HCOOH adsorbed on dried amorphous SiO2, with strained, exposed Si and 1.4 free OH per nm², coverage 0.69 per nm², intact by r2SCAN+rVV10 (remark: one small patch, and a learned potential made the glass; the surface is metastable, as it has a lower form; at best metastable, as a reacted form is lower in r2SCAN+rVV10) => deformation energy of the substrate 0.80 eV, adsorbate strain energy (distortion/interaction analysis) 0.12 eV, adsorbate-surface interaction energy E_int at the adsorbed geometry -1.93 eV, nonlocal dispersion contribution to the adsorption energy -0.16 eV, zero-point vibrational energy difference upon adsorption 0.08 eV, maximum harmonic frequency of the adsorbate 3680 cm-1